At the a mean-field microkinetic model on RPBE//rev-vdW-DF2 (worse than guessing on published processes) level, thermal ALD of Al3Ti on Al-terminated Al3Ti(110) from Ti(N(CH3)2)3Cp, then Al(CH3)3, then H2 (doses: 10 Pa for 2 s then 100 Pa for 10 s then 100 Pa for 10 s, with 5 s purges) (remark: this model missed its lab check; the model has no sink for the precursor's carbon, so any that stays limits growth; saturation is unsure, as dense layers rebuild the surface; no growth of Al3Ti, with solid TiC favoured; that may be false, as this functional puts deposition too far uphill; not yet steady) shows a net Al growth per cycle at 200 °C of -0.068 atoms/nm² and a net Ti growth per cycle at 200 °C of 0.00 atoms/nm².
At the PBE0-D3(BJ) level, the gas-phase reaction Si(GeH3)(OMe)3 → Si(OMe)3 + GeH3 shows a Si-Ge bond distance to the departing ligand in the reactant complex of 2.366 Å, a total Wiberg-Mayer bond order to the leaving ligand of 0.87, a relaxed force constant (1/compliance constant) of the scissile bond of 166 N/m, a QTAIM charge of the leaving ligand in the reactant of -0.17 e and an electronic dissociation energy to frozen fragments of 326 kJ mol⁻¹.
According to r2SCAN+rVV10, an antiparallel bilayer of MoSe2 on WSe2 midway between AbA BaB and AbA CbC stacking (stacking order: bottom → top, anions: uppercase, lattices: strained to match, doping: symmetric dual gate, carrier temperature: 300 K, geometry: fixed) (remark: not checked against measurements) has an electronic free energy relative to AbA BaB stacking with 3×10¹³ holes per cm² of 23.98 meV per unit cell, an electronic free energy relative to AbA BaB stacking with 1×10¹³ holes per cm² of 23.48 meV per unit cell, an electronic free energy relative to AbA BaB stacking with 0.3×10¹³ holes per cm² of 23.23 meV per unit cell, an electronic free energy relative to AbA BaB stacking with no carriers of 23.11 meV per unit cell, an electronic free energy relative to AbA BaB stacking with 0.3×10¹³ electrons per cm² of 23.11 meV per unit cell and an electronic free energy relative to AbA BaB stacking with 1×10¹³ electrons per cm² of 23.14 meV per unit cell.
According to harmonic transition-state theory on rev-vdW-DF2, the loss of one H atom from adsorbed CH₃C(O)O to the Rh(111) surface, leaving CH₂C(O)O* and H* (remark: this method missed its lab check on barriers) has a log10 of the rate constant of the forward reaction in s⁻¹ at 200 °C of 3.1, a log10 of the rate constant of the forward reaction in s⁻¹ at 300 °C of 4.8, a log10 of the rate constant of the forward reaction in s⁻¹ at 400 °C of 5.9 and a log10 of the reverse rate coefficient in s⁻¹ per surface site at 300 °C, for unit coverages of the reacting species of 8.0.
At the ωB97M-V//ωB97X-D3(BJ) level, the gas-phase dissociative ionization e⁻ + AlMe(vinyl) → Al(vinyl) + CH3⁺ + 2 e⁻ (remark: not checked against measurements) shows a thermochemical threshold at 0 K of 11.48 eV.
At the HSE06 on r2SCAN geometries level, a Zn atom (bonded to 3 O; 2.62 Å from the defect) at interstitial H (charge -1; as a hydroxyl; nearest metals Zn at 2.6 Å, In at 2.6 Å, In at 2.7 Å, Ga at 2.8 Å and Ga at 3.1 Å) in amorphous In-Ga-Zn oxide (In:Ga:Zn = 4:2:3) (remark: such values missed their lab check; a learned potential made the glass; it may ionize in a larger cell; metals trap two of the electrons, and in HSE06 such forms are almost never as stable as charge +1) shows a ⁶⁷Zn C_Q of 24.2 MHz.
According to r2SCAN, a Zn atom (bonded to 4 O at 1.99 to 2.03 Å) in amorphous InGaZnO4 of low density (5.24 g/cm³) (defect-free, quenched sample 7) (remark: such values missed their lab check; a learned potential made the glass) has a ⁶⁷Zn C_Q of -19.3 MHz and a quadrupole asymmetry parameter η of 0.69.
According to optB88-vdW//rev-vdW-DF2, the reaction SiH2CH2CHCH2* → CH2CHCH2* + SiH2* on Si-terminated PtSi(011) (axes b < a < c) (remark: the same calculation in rev-vdW-DF2 missed its lab check) has an energy barrier for the surface reaction from the adsorbed initial state of 0.77 eV.
According to harmonic transition-state theory on RPBE//rev-vdW-DF2, the reaction Ir(acac)3* → Ir(acac)2* + acac* on Si-terminated IrSi(011) (axes b < a < c) (acac: acetylacetonate) (remark: DFT didn't follow the whole path) has a log10 of the reverse rate coefficient in s⁻¹ per surface site at 300 °C, for unit coverages of the reacting species of -22.8 and a reactive sticking coefficient at 300 °C (log10) of -27.1.
According to r2SCAN-D4//ωB97X-D3(BJ), gaseous Pt(OH)⁺ (triplet, cation of: hydroxoplatinum) (remark: the singlet is spin-contaminated, so the true gap is probably about twice this) has an E_el(S = 0) − E_el(S = 1) of 0.08 eV.
At the ωB97M-V//ωB97X-D3(BJ) level, the gas-phase silylation reaction SiH₂I₂ + SiH₄ → SiH₃SiHI₂ + H₂ shows an Eckart tunneling correction factor for the highest transition state at 100 °C of 4.6, an Eckart tunneling correction factor for the highest transition state at 200 °C of 2.3, an Eckart tunneling correction factor for the highest transition state at 300 °C of 1.7 and an Eckart tunneling correction factor for the highest transition state at 400 °C of 1.5.
According to ωB97X-D3(BJ), gaseous [Al(NMe2)3]2 (name: tris(dimethylamido)aluminium dimer) has an E_ZPE of 13.659 eV.